DFT results

With r2SCAN, we obtain for the Sc-Co-Zn compound Sc4CoZn [F-43m, No. 216] a nearest-neighbour Sc–Co distance of 2.54 Å, a shortest Zn–Zn distance of 2.70 Å and a nearest-neighbour Sc–Zn distance of 3.01 Å.

With r²SCAN+rVV10, we obtain for Fr2Na3Cl5 [Immm] a nearest-neighbour Na–Cl distance of 2.69 Å and a nearest-neighbour Fr–Cl distance of 3.58 Å.

Calculations on the Ca-Ni-Pd-Sn compound Ca2Ni3PdSn4 [P-4m2, No. 115] with r2SCAN yield a nearest-neighbour Ni–Sn distance of 2.49 Å, a nearest-neighbour Pd–Sn distance of 2.60 Å and a nearest-neighbour Ca–Sn distance of 3.34 Å.

Calculations on PtCr2Te6 (platinum chromium telluride) [P-31m, No. 162] with r²SCAN+rVV10 yield a nearest-neighbour Pt–Te distance of 2.70 Å and a nearest-neighbour Cr–Te distance of 2.71 Å.

With r²SCAN+rVV10, we obtain for KAgUS3 (potassium silver uranium sulfide) [Cmcm, No. 63] a nearest-neighbour Ag–S distance of 2.46 Å, a nearest-neighbour U–S distance of 2.75 Å and a nearest-neighbour K–S distance of 3.18 Å.

With r2SCAN, we obtain for Ga3PSe3 [Pmn21, No. 31] a nearest-neighbour Ga–Se distance of 2.34 Å and a nearest-neighbour Ga–P distance of 2.36 Å.

Calculations on Ti3V3Ga2 [R32] with r2SCAN yield a nearest-neighbour Ti–V distance of 2.47 Å and a nearest-neighbour Ti–Ga distance of 2.74 Å.

Calculations on Nd2Co3Ge5 (neodymium cobalt germanide) [Ibam, No. 72] with r2SCAN yield a nearest-neighbour Co–Ge distance of 2.33 Å and a nearest-neighbour Nd–Ge distance of 2.92 Å.

With r2SCAN, we obtain for Ti3TaRu4 [Pmmm] a nearest-neighbour Ti–Ru distance of 2.64 Å and a nearest-neighbour Ta–Ru distance of 2.68 Å.

With r2SCAN, we obtain for CuMnS2 (copper manganese sulfide) [Pmma, No. 51] a nearest-neighbour Cu–S distance of 2.18 Å and a nearest-neighbour Mn–S distance of 2.39 Å.

With r2SCAN, we obtain for YScNpO6 (yttrium scandium neptunium oxide) [P-31c, No. 163] a nearest-neighbour Np–O distance of 2.06 Å, a nearest-neighbour Sc–O distance of 2.11 Å and a nearest-neighbour Y–O distance of 2.31 Å.

With r2SCAN, we obtain for LiMo2SbO8 [C2/c, No. 15] a nearest-neighbour Mo–O distance of 1.73 Å, a nearest-neighbour Sb–O distance of 2.02 Å and a nearest-neighbour Li–O distance of 2.07 Å.

With r²SCAN+U, we obtain for Li2CrVO4 (lithium chromium vanadium oxide) [C2/m, No. 12] a nearest-neighbour Cr–O distance of 2.00 Å, a nearest-neighbour V–O distance of 2.01 Å and a nearest-neighbour Li–O distance of 2.07 Å.

Calculations on CsLiVCl6 (cesium lithium vanadium chloride) [P312, No. 149] with r²SCAN+U+rVV10 yield a nearest-neighbour V–Cl distance of 2.32 Å, a nearest-neighbour Li–Cl distance of 2.50 Å and a nearest-neighbour Cs–Cl distance of 3.41 Å.

With r2SCAN, we obtain for the Mg-Au-Bi compound Mg4Au3Bi [R-3m, No. 166] a nearest-neighbour Mg–Au distance of 2.73 Å and a nearest-neighbour Mg–Bi distance of 3.06 Å.

Calculations on KFeTi2O6 (potassium iron titanium oxide) [C2/c, No. 15] with r²SCAN+U yield a nearest-neighbour Ti–O distance of 1.80 Å, a nearest-neighbour Fe–O distance of 1.86 Å and a nearest-neighbour K–O distance of 2.71 Å.

Calculations on Ti2AgN (titanium silver nitride) [Cmcm, No. 63] with r2SCAN yield a nearest-neighbour Ti–N distance of 2.04 Å and a shortest Ag–Ag distance of 2.66 Å.

Calculations on MgIrP (magnesium iridium phosphide) [Pnma, No. 62] with r2SCAN yield a nearest-neighbour Ir–P distance of 2.35 Å and a nearest-neighbour Mg–P distance of 2.70 Å.

Calculations on Ca3YbSb3 [Cc] with r²SCAN+rVV10 yield a nearest-neighbour Yb–Sb distance of 3.11 Å and a nearest-neighbour Ca–Sb distance of 3.13 Å.

With r²SCAN+U, we obtain for MnP2O7 [P21/c, No. 14] a nearest-neighbour P–O distance of 1.51 Å and a nearest-neighbour Mn–O distance of 1.87 Å.

Calculations on Pt4B (platinum boride) [R-3m, No. 166] with r2SCAN yield a nearest-neighbour Pt–B distance of 2.14 Å and a shortest Pt–Pt distance of 2.77 Å.

Calculations on SrPd2In5 [Immm] with r2SCAN yield a nearest-neighbour Pd–In distance of 2.62 Å and a nearest-neighbour Sr–Pd distance of 3.53 Å.

Calculations on scandium carbodiimide [C2/m, No. 12] with r2SCAN yield a nearest-neighbour C–N distance of 1.20 Å and a nearest-neighbour Sc–N distance of 2.19 Å.

Calculations on ScZrRhCu [F-43m] with r2SCAN yield a nearest-neighbour Sc–Cu distance of 2.82 Å, a nearest-neighbour Sc–Rh distance of 2.82 Å and a nearest-neighbour Zr–Rh distance of 2.82 Å.

With r²SCAN+rVV10, we obtain for tantalum ditelluride [Pnma, No. 62] a nearest-neighbour Ta–Te distance of 2.77 Å.

With r2SCAN, we obtain for Mo2Cr3C2 (molybdenum chromium carbide) [C2/m, No. 12] a nearest-neighbour Cr–C distance of 2.01 Å and a nearest-neighbour Mo–C distance of 2.26 Å.

With r2SCAN, we obtain for Hf2Ti3C4 (hafnium titanium carbide) [C2/m, No. 12] a nearest-neighbour Ti–C distance of 2.07 Å and a nearest-neighbour Hf–C distance of 2.18 Å.

With r²SCAN+rVV10, we obtain for LaAg(IO3)4 [Cc, No. 9] a nearest-neighbour I–O distance of 1.80 Å, a nearest-neighbour Ag–O distance of 2.34 Å and a nearest-neighbour La–O distance of 2.39 Å.

Calculations on the Ba-Pd-Au-Bi compound Ba2Pd6AuBi [R-3, No. 148] with r2SCAN yield a nearest-neighbour Pd–Au distance of 2.67 Å, a nearest-neighbour Pd–Bi distance of 2.71 Å and a nearest-neighbour Ba–Au distance of 3.18 Å.

Calculations on TiZnSb [P4/nmm] with r2SCAN yield a nearest-neighbour Zn–Sb distance of 2.72 Å and a nearest-neighbour Ti–Zn distance of 2.82 Å.

Calculations on the Ba-Mg-Ag-Sn compound Ba2MgAg3Sn4 [P-4m2, No. 115] with r2SCAN yield a nearest-neighbour Ag–Sn distance of 2.78 Å, a nearest-neighbour Mg–Sn distance of 2.88 Å and a nearest-neighbour Ba–Ag distance of 3.63 Å.

Calculations on Sr2LaCoMnO7 [Cm, No. 8] with r²SCAN+U yield a nearest-neighbour Mn–O distance of 1.89 Å, a nearest-neighbour Co–O distance of 1.92 Å, a nearest-neighbour La–O distance of 2.42 Å and a nearest-neighbour Sr–O distance of 2.46 Å.